Simulation summary

Compound  Symmetry  Theory  Result
La2CrC2  C2/m  r2SCAN  nearest-neighbour Cr–C distance 1.83 Å; nearest-neighbour La–C distance 2.54 Å
Y4In5  P63/mcm, #193  r2SCAN  nearest-neighbour Y–In distance 3.06 Å; smallest indium–indium separation d_min 3.23 Å
Sr4Ca4Mn7FeO24  Cm, #8  r2SCAN+U  nearest-neighbour Mn–O distance 1.87 Å; nearest-neighbour Fe–O distance 1.88 Å; nearest-neighbour Ca–O distance 2.37 Å; nearest-neighbour Sr–O distance 2.45 Å
LiClF  P-1, #2  r2SCAN+rVV10  nearest-neighbour Li–F distance 1.88 Å; smallest chlorine–chlorine separation d_min 2.01 Å
Y5Zn2Te2  Cmce  r2SCAN+rVV10  smallest zinc–zinc separation d_min 2.77 Å; nearest-neighbour Y–Zn distance 3.00 Å; nearest-neighbour Y–Te distance 3.16 Å
Sc2MoMn5B2  P4/mbm, #127  r2SCAN  nearest-neighbour Mn–B distance 2.18 Å; nearest-neighbour Mo–Mn distance 2.61 Å; nearest-neighbour Sc–B distance 2.67 Å
Ti4Cu2Ga5  P2/m, #10  r2SCAN  smallest copper–copper separation d_min 2.41 Å; nearest-neighbour Cu–Ga distance 2.48 Å; smallest gallium–gallium separation d_min 2.63 Å; nearest-neighbour Ti–Cu distance 2.70 Å
Sc6Zn5Sn  Cmmm, #65  r2SCAN  nearest-neighbour Sc–Zn distance 2.83 Å; nearest-neighbour Sc–Sn distance 2.96 Å